Computed values

* ScCrIr$_{4}$Ga$_{2}$ in P4/mmm: r2SCAN second-order elastic constant C$_{11}$ 360 GPa, second-order elastic constant C$_{12}$ 138 GPa, second-order elastic constant C$_{13}$ 196 GPa, second-order elastic constant C$_{33}$ 274 GPa, second-order elastic constant C$_{44}$ 118 GPa, second-order elastic constant C$_{66}$ 138 GPa
* PaTi$_{2}$O$_{6}$ in P-31m: r2SCAN net spin moment 0.00 μB/atom
* PuWO$_{6}$ in R-3: r2SCAN VB1–VB2 splitting in the spin channel of the VBM 0.38 eV
* YSc$_{2}$Ag in Pnma: r2SCAN unscreened intraband plasma energy 1.33 eV, lowest unscreened intraband plasma energy over electric-field directions 1.14 eV, ħω of the lowest plasmon 12.09 eV, localised surface plasmon Q factor (−ε$_{1}$/ε$_{2}$) for 633 nm light 0.22, absorptance averaged over the solar spectrum in the opaque limit 43 %, luminous transmittance of a 10 nm thick film 29 %
* MnIr$_{3}$ in Pmmn: r2SCAN Mn 3d orbital occupancy per atom 5.6, occupied Mn 3d band centre relative to E$_{F}$ -2.95 eV, Ir 5d orbital occupancy per atom 7.9, occupied Ir 5d band centre relative to E$_{F}$ -3.80 eV
* TiRhPdIn in F-43m: r2SCAN Ti 3d contribution to N(E$_{F}$) in states per eV per Ti atom 1.19, Rh 4d contribution to N(E$_{F}$) in states per eV per Rh atom 0.86, Pd 4d contribution to N(E$_{F}$) in states per eV per Pd atom 0.45, In 5s contribution to N(E$_{F}$) in states per eV per In atom 0.039, In 5p contribution to N(E$_{F}$) in states per eV per In atom 0.50
* Y$_{5}$Pt$_{2}$Ag in I4/mcm: r2SCAN DOS(E$_{F}$) 0.87 per eV per atom
* AcCrO$_{4}$Cl in C2/m: HSE06 theoretical VBM–CBM gap 3.06 eV
* CrPt6Sn in P4/mmm: r2SCAN formation enthalpy -0.34 eV per atom
* LaBiPuO$_{2}$ in I4mm: r2SCAN net spin moment 0.00 μB/atom
* Ni$_{3}$Ga$_{2}$Al$_{2}$ in R-3m: r2SCAN shear modulus of elasticity 65.1 GPa, E 170 GPa, Poisson's coefficient ν 0.31, ρ 6.76 g/cc, bulk modulus −V(∂P/∂V) 148 GPa, elastic anisotropy index Aᵁ 0.76
* Sr$_{4}$La$_{2}$Sb$_{3}$O$_{2}$ in I4/mmm: r2SCAN+rVV10 La 5d orbital occupancy per atom 1.8, occupied La 5d band centre relative to E$_{F}$ -3.11 eV, La 4f orbital occupancy per atom 0.2, occupied La 4f band centre relative to E$_{F}$ -3.01 eV, Sb 5s orbital occupancy per atom 1.7, occupied Sb 5s band centre relative to E$_{F}$ -9.60 eV
* TiTaZn in Cmme: r2SCAN main component V$_{zz}$ of the EFG tensor at Ti 1.34 ×10²¹ V/m², asymmetry parameter η of the Ti EFG tensor 0.69, magnitude of C$_{Q}$(Ti) 8.02 MHz, highest Ti NQR frequency 1.63 MHz, main component V$_{zz}$ of the EFG tensor at Ta -14.4 ×10²¹ V/m², asymmetry parameter η of the Ta EFG tensor 0.13
* MnCr2SbO8 in Cmmm: r2SCAN+U saturation magnetization 0.19 T, spin polarization at the Fermi level 100 %
* PdAu$_{3}$Ga$_{3}$ in C2/m: r2SCAN interband imaginary permittivity ε″ at 3 eV 10, interband imaginary permittivity ε″ at 5 eV 5.9
* K$_{2}$Be$_{2}$O$_{3}$ in P2$_{1}$/c: r2SCAN d$_{NN}$(Be–O) 1.54 Å, d$_{NN}$(K–O) 2.74 Å
* FrBa$_{2}$Ni$_{2}$F$_{9}$ in R3m: r2SCAN+U main component V$_{zz}$ of the EFG tensor at Fr 13.3 ×10²¹ V/m², asymmetry parameter η of the Fr EFG tensor 0.00
* La$_{4}$Ni$_{2}$Sn$_{5}$ in C2/m: r2SCAN average imaginary part of the interband relative permittivity (800–2500 nm) 25
* Fr$_{2}$NpI$_{6}$ in Fm-3m: r2SCAN+U net spin moment 0.00 μB/atom
* AgZn6Ga5 in Pmmm: r2SCAN CIELAB lightness 91, CIELAB red-green coordinate a* 0.00, b* 0.00, metric chroma C*$_{ab}$ 0.00
* Rb$_{2}$NaTlF$_{6}$ in Fm-3m: r2SCAN F 2p orbital occupancy per atom 5.7, F 2p-band center vs. VBM (occupied states) -1.03 eV
* Dy$_{2}$Ni$_{2}$In in Cmmm: r2SCAN mean atoms-in-molecules (AIM) basin volume for Dy 17.3 Å^3, mean atoms-in-molecules (AIM) basin volume for Ni 17.9 Å^3, mean atoms-in-molecules (AIM) basin volume for In 29.9 Å^3
* Tl$_{2}$Sc$_{2}$NpS$_{6}$ in C2/m: r2SCAN+rVV10 mean atoms-in-molecules (AIM) basin volume for Tl 30.6 Å^3, mean atoms-in-molecules (AIM) basin volume for Sc 10.2 Å^3, mean atoms-in-molecules (AIM) basin volume for Np 18.7 Å^3, mean atoms-in-molecules (AIM) basin volume for S 29.4 Å^3
* Ca$_{2}$GeP$_{2}$ in Cmc2$_{1}$: r2SCAN b-axis hole mass m$_{h}$,b 0.22 m₀, a-axis hole effective mass 0.26 m₀, hole effective mass along c 0.82 m₀
* C$_{4}$H$_{6}$O$_{7}$Sr in P2$_{1}$: HSE06 theoretical smallest direct band-gap energy E$_{g}$,dir 6.56 eV, theoretical fundamental gap including spin–orbit effects 6.52 eV
* FeTaSe$_{4}$ in P2/m: r2SCAN+rVV10 largest local spin moment inside an integration sphere 3.56 μ_B
* silver ruthenium chloride (Ag6RuCl12) in R-3, #148: r2SCAN+rVV10 mean atoms-in-molecules (AIM) basin volume for Ag 18.7 Å^3, mean atoms-in-molecules (AIM) basin volume for Ru 12.4 Å^3, mean atoms-in-molecules (AIM) basin volume for Cl 25.3 Å^3
* CaLa$_{3}$Y$_{3}$ in P-1: r2SCAN d$_{NN}$(La–Y) 3.58 Å, Y–Y nearest-neighbor distance 3.63 Å, d$_{NN}$(Ca–Y) 3.66 Å
* Rb$_{4}$CdU$_{3}$O$_{12}$ in Im-3m: r2SCAN Rb 4p orbital occupancy per atom 5.9, Rb 4p-band center vs. VBM (occupied states) -8.87 eV, Cd 4d orbital occupancy per atom 9.9, Cd 4d-band center vs. VBM (occupied states) -6.68 eV, U 6d orbital occupancy per atom 1.7, U 6d-band center vs. VBM (occupied states) -2.98 eV
* Cs4UO2(CO3)3 in C2/c: r2SCAN second-order elastic constant C$_{11}$ 36.4 GPa, second-order elastic constant C$_{12}$ 21.5 GPa, second-order elastic constant C$_{13}$ 19.2 GPa, second-order elastic constant C$_{22}$ 44.2 GPa, second-order elastic constant C$_{23}$ 17.5 GPa, second-order elastic constant C$_{33}$ 38.3 GPa
* La$_{4}$GeSiSe$_{2}$ in Imma: r2SCAN+rVV10 La 5d contribution to N(E$_{F}$) in states per eV per La atom 0.11, La 4f contribution to N(E$_{F}$) in states per eV per La atom 0.030, Ge 4s contribution to N(E$_{F}$) in states per eV per Ge atom 0.00, Ge 4p contribution to N(E$_{F}$) in states per eV per Ge atom 0.26, Si 3p contribution to N(E$_{F}$) in states per eV per Si atom 0.24, Se 4p contribution to N(E$_{F}$) in states per eV per Se atom 0.042
* Fr$_{3}$Y(AsO$_{4}$)$_{2}$ in P-3m1: r2SCAN shifted to the HSE06 gap static refractive index n(0) 1.75, ε$_{∞}$ 3.05, index of refraction n for 589 nm light 1.77, birefringence in the long-wavelength limit 0.021, refractive-index anisotropy at 589 nm 0.022, reciprocal dispersive power 53